Within HSE06 (partly with r2SCAN force constants) + T-matrix and Boltzmann transport, Li on Ga's site in wurtzite GaN (P63mc) (neutral, 2 unpaired electrons, 1e20 defects/cm³, 300 K, relaxation-time approximation) (remark: the same calculation in r2SCAN missed its lab check; leaves out scattering by the defect's spin or reorientation; the change in the bonds probably reaches beyond the atoms calculated; from a small supercell, whose images affect the defect strongly; rough, as its distortion may be an artifact of one k-point) is found to have a frequency at which the cumulative κ_L reaches 50% of its total of 1.9 THz and a phonon MFP at 50% thermal conductivity accumulation of 750 nm.
Within hybrid DFT (HSE06), a Pt atom occupying an Al lattice site in α-Al2O3 (most stable geometry for each charge state) (remark: the supercell may bias an open shell's anisotropy; not checked against measurements) is found to have a formation energy relative to the unstrained crystal at -1.5% hydrostatic volume strain, defect charge 0 of 222 meV, a formation energy relative to the unstrained crystal at +1.5% hydrostatic volume strain, defect charge 0 of -213 meV, a formation energy at -2% (001) biaxial strain relative to the unstrained crystal, q = 0 of 460 meV, a formation energy at +2% (001) biaxial strain relative to the unstrained crystal, q = 0 of -462 meV, a formation energy at -1% strain under [100] uniaxial stress relative to the unstrained crystal, charge state 0, energetically most favourable orientation of 48 meV and a formation energy at +1% strain under [100] uniaxial stress relative to the unstrained crystal, charge state 0, energetically most favourable orientation of -114 meV.
Within r2SCAN+rVV10, the etch step (*Si)2SiCl2 + Br(g) → (*Si)SiBrCl2 + *Si• (Br• breaking the Si-Si back bond; once the site has reacted with 1 Cl2) on (2×1) Si(100) with Cl on every dimer atom, one each (surface area of 1.18 nm² per cell) (remark: this method missed its lab check on barriers; includes the strain of a crowded layer; semilocal DFT tends to lower or remove radicals' barriers; the path was followed in a higher electronic state; without the halogen atom's spin-orbit coupling) is found to have an E_TS − E_separated reactants of -0.20 eV.
Within DFT (r2SCAN), Ce-alloyed polar Pca2₁ HfO2 with Ce on 12.5% of cation sites (film orientation (001), biaxial strain -2%, alloy model: one Hf28Ce4O64 SQS, domain state: single, tensor axes: 1 = long axis, 3 = P direction from the fluorite reference) (remark: not checked against measurements) is found to have an elastic constant C11 of 427 GPa, an elastic constant C22 of 409 GPa, an elastic constant C33 of 428 GPa, an elastic constant C23 of 158 GPa, an elastic constant C13 of 144 GPa and an elastic constant C12 of 189 GPa.
Within DFT (r2SCAN), a free-standing [001] nanowire (d = 1.27 nm) of Ti-Al compound TiAl (No. 123) (4-atom-cell indexing, 32-atom axial period of stoichiometry Al16Ti16) (remark: magnetic here, unlike the bulk, perhaps spuriously) is found to have a g(E_F), electronic density of states per atom at the Fermi level of 0.481 states/(eV atom).
Within hybrid DFT (HSE06), the Ba-Ta pair (Ba_Hf–Ta_Hf) in monoclinic HfO2 (charge 0, spin 1/2, about C1 symmetry, nucleus: Ta with 7 O at 1.85 to 2.24 Å, part of the defect, 4.68 Å from the atom with the most spin) (remark: transition-metal guests' couplings missed their lab check; this charge is never the stable one; the PAW potential made test molecules' isotropic parts too large; the isotropic part lacks core polarization; in a test radical the isotropic part was over 25% off the all-electron value) is found to have an isotropic part a_iso of the ¹⁸¹Ta hyperfine tensor of -0.67 MHz.
Within binary-encounter-Bethe (BEB) theory on G0W0 levels//ωB97X-D3(BJ), gaseous SH(OiPr) (name: hydrido(isopropoxo)sulfur) (remark: this method missed its lab check) is found to have a total electron ionization (EI) cross-section maximum of 14.4 Å².
Within r2SCAN+rVV10//rev-vdW-DF2, Ru(cyclo[CCHCHCHCH])Cp adsorbed on Al/Ru-terminated RuAl(110) (remark: the same calculation in rev-vdW-DF2 missed its lab check; an adsorbate's ring lies on the surface, and has nearly left its metal; the slab's lower magnetic state isn't used) is found to have a formation energy, ΔE_form, using solid Ru, CH4 gas and H2 gas as references of 10.99 eV.
Within rev-vdW-DF2, bond cleavage in Ta(NH)I3* yielding TaNI3* + H* on ε-TaN(10-11) terminated by N atoms (remark: this method missed its lab check; a pose with a barely broken bond is lower; further bonds break past the saddle) is found to have an activation energy from the adsorbed reactant of 1.18 eV.
Within DFT (r2SCAN), the Ni-Cl pair (Ni on Cu's site and Cl on Cu's site) in Cu (Fm-3m) (108-site supercell) is found to have a Ni–Cl interatomic distance (most energetically favourable geometry identified) of 2.24 Å.
Within LAK on r2SCAN geometries, an O atom (bonded to 1 In and 2 Ga; 3.67 Å from the defect) at interstitial H (charge -1; as a hydroxyl; nearest metals Ga at 2.4 Å, Ga at 2.8 Å, Zn at 2.8 Å, In at 2.9 Å and In at 3.1 Å) in amorphous multicomponent oxide with In, Ga and Zn cations in a mole ratio of 2:3:1 (remark: such values missed their lab check; a learned potential made the glass; it may ionize in a larger cell; metals trap two of the electrons, and in HSE06 such forms are almost never as stable as charge +1; includes a lasting rearrangement of the glass) is found to have a nuclear quadrupole coupling constant C_Q of ¹⁷O of 4.83 MHz.
Within DFT (r2SCAN), 4H-SiC (space group P6₃mc) with 1.56% of the Si atoms replaced by O (7.6×10²⁰ cm⁻³) (periodic array of neutral dopants, site beside 4 C (hexagonal), at the undoped r2SCAN lattice, site symmetry m) (remark: not checked against measurements; another form is close in energy, and other methods may prefer it) is found to have a mean normal strain (ε_xx + ε_yy + ε_zz)/3 on freeing the cell of 0.033 %, a c-axis lattice strain upon cell relaxation of -0.132 %, a strain normal to the c axis if the cell were allowed to relax of 0.116 %, a relative change in lattice parameter per unit dopant concentration of 0.44 Å³ and a calculated ΔE_g from dopant-induced strain only of 0.013 eV.
Within DFT (LDA), perovskite-phase CaTiO3 with Nd occupying 4 of the Ca sites and Al occupying 4 of the Ti sites in 8 formula units (single SQS, zero stress, space group P1, pseudocubic axes with a ≤ b ≤ c) (remark: not checked against measurements; the perovskite cell's tilts and polarity may come from its cation order; includes local shifts around the defects) is found to have an avg. Ti polar shift ∥ a of 0.003 Å, a mean polar displacement Δ_Ti along b of 0.024 Å and an average polar displacement of Ti along c of 0.012 Å.
Within RPBE//rev-vdW-DF2, C2H4 adlayer on the Rh(100) surface (in-plane cell area 1.16 nm²) is found to have a mean adsorption energy per adsorbate at 0.9 per nm² (negative values mean binding) of -0.66 eV, a mean adsorption energy per adsorbate at 1.7 per nm² (negative values mean binding) of -0.63 eV, a mean adsorption energy per adsorbate at 2.6 per nm² (negative values mean binding) of -0.61 eV, a mean adsorption energy per adsorbate at 3.4 per nm² (negative values mean binding) of -0.59 eV, a mean adsorption energy per adsorbate at 4.3 per nm² (negative values mean binding) of -0.53 eV and a mean adsorption energy per adsorbate at 5.2 per nm² (negative values mean binding) of -0.39 eV.
The band of the Si-O stretch of OH bonded to Si (mixed with the bend of OH bonded to Si; motion of the slab's own bonds; 9 modes per cell) at the reacting site before the step O-SiMe3* + AlCl3 → O-AlCl2* + SiMe3Cl (earlier: SiMe3(NMe2) binds at O-H and loses NMe2 as HNMe2) on α-cristobalite SiO2(101) surface with 4.9 single silanol groups per nm² (in-plane cell area of 1.6 nm²) was studied in r2SCAN+rVV10 (remark: not checked against measurements), where its out-of-plane IR intensity per cell equals 700 km/mol.
t-phase (P42/nmc) HfO2 containing 12.5 at.% Y on a cation basis and compensating V_O on 3.12% of the O sites, with Y successively filling adjacent cation planes parallel to (001) of the polar phase (Hf28Y4O62 cell at its equilibrium lattice parameters) was studied in DFT (r2SCAN) (remark: the same calculation in r2SCAN+rVV10 missed its lab check; a more distorted form of the stress-free polar phase is lower; the tetragonal cell is distorted, and is tetragonal only on average), where its relative energy with respect to the ferroelectric Pca2_1 phase equals -25.1 meV per formula unit.
CH3Br adsorbed on Si-terminated ZrSi2(021) (axes c < a < b) was studied in detailed balance with unit sticking on optB88-vdW//rev-vdW-DF2 (remark: the same calculation in rev-vdW-DF2 missed its lab check on binding energies), where its log10(k_des/s⁻¹) at 200 °C equals 9.3, its log10(k_des/s⁻¹) at 300 °C equals 10.3 and its log10(k_des/s⁻¹) at 400 °C equals 10.9.
Within HSE06 ΔSCF on r2SCAN+rVV10 geometries, a C atom (bonded to 3 H and C) of intact adsorbed EtCOOH on clean anatase-TiO2(101) slab (surface concentration Γ = 0.86 nm⁻²) (remark: not checked against measurements) is found to have a core-level C 1s binding-energy shift relative to C bonded to 3 H and C in gaseous EtCOOH of -0.37 eV.
Within LAK on r2SCAN geometries, an O atom (bonded to 3 In and 1 Ga; 3.45 Å from the defect) at an O vacancy holding one H (charge +1; as H on metal; the missing O was bonded to 2 In and 2 Zn; nearest metals In at 1.9 Å, Zn at 2.0 Å, Zn at 2.4 Å, In at 2.6 Å and Ga at 3.5 Å) in amorphous multicomponent oxide with In, Ga and Zn cations in a mole ratio of 5:1:3 (remark: such values missed their lab check; a learned potential made the glass) is found to have a nuclear quadrupole coupling constant C_Q of ¹⁷O of -2.89 MHz.
Ti(N(CH3)2)2Cl2 adsorbed on Si/Ti-terminated C54-TiSi2(131) (axes a < b < c) was studied in rev-vdW-DF2, where its shortest Ti–Si bond length between adsorbate and surface equals 2.63 Å, its shortest bond from adsorbate Ti to surface Ti equals 2.99 Å, its shortest N–Ti bond length between adsorbate and surface equals 2.08 Å, its shortest C–Ti bond length between adsorbate and surface equals 2.58 Å, its shortest N–Si bond length between adsorbate and surface equals 1.91 Å and its shortest Cl–Ti bond length between adsorbate and surface equals 2.36 Å.
Within hybrid DFT (HSE06), the Be-C pair (Be_Ga–C_O) in monoclinic Ga2O3 (most stable geometry for each charge state) (remark: not checked against measurements) is found to have a P_min (q = +3, E_F at VBM), lowest principal value of the elastic dipole tensor P_ij (P > 0 for expansion) of -2.9 eV, a second-largest principal value of the elastic dipole tensor P_ij at q = +3 with the Fermi level at the valence band edge (positive sign for expansion) of 6.3 eV and a largest principal elastic dipole component, q = +3, Fermi level referenced to and set at the VBM (positive sign for lattice dilation) of 22.8 eV.
Within rev-vdW-DF2, the cyclo[CCCH2CH2CH(O)CCH2CH] surface species on iridium (100) is found to have a shortest O–Ir bond length between adsorbate and surface of 2.11 Å, a shortest C–Ir bond length between adsorbate and surface of 2.04 Å, a length of the O–C bond in the adsorbed state of 1.46 Å and a longest C-C bond length in the adsorbate of 1.57 Å.
An O atom (bonded to 2 Si at 1.60 to 1.63 Å with an angle of 158°; 4.6 Å from the defect's centre; 1.3 Å into the amorphous SiO2 from the interface) at an O vacancy with added F (charge +1; 5.7 Å into the amorphous SiO2 from the interface) in a stack of amorphous SiO2 on amorphous InGaZnO4 was studied in PBEsol ΔSCF on HSE06 geometries (remark: atoms' shifts narrowly missed their lab check; one small model of the interface; includes this model's interface dipole), where its O 1s CLS vs. mean BE inside defect-free a-InGaZnO4 equals 1.46 eV, its initial-state part of ΔE_B(O 1s) w.r.t. the mean E_B of interior sites in amorphous InGaZnO4 with the defect absent equals -0.10 eV and its O 1s final-state shift, referenced to the mean peak position in the interior of the pristine amorphous InGaZnO4 equals 1.56 eV.
triethylaluminium on clean Al(111) (coverage 0.91 × 10¹⁴ cm⁻², molecular state) was studied in r2SCAN+rVV10, where its adsorbate-induced work function change equals -0.03 eV.